Simulation summary

La₄RhAg₂In (space group R3̄m, no. 166) | rMS-RPBEl | density of states within about 0.2 eV of the Fermi level 0.672 states/eV per atom
Y₂Co₂CIn₂ (space group C2/m, no. 12) | PBEsol | density of states within about 0.2 eV of the Fermi level 0.637 states/eV per atom
FeCoPt₂ (space group P4/mmm, no. 123), in the unit cell of MoCoPt₂ | r²SCAN | density of states within about 0.2 eV of the Fermi level 0.427 states/eV per atom | mean Fermi velocity 5.706 10⁵ m/s | spin polarisation near the Fermi level -30.72 % | largest spin moment on one atom 3.331 μB
Ru3Cu7 (space group Cm) | HSE06 | density of states within about 0.2 eV of the Fermi level 0.556 states/eV per atom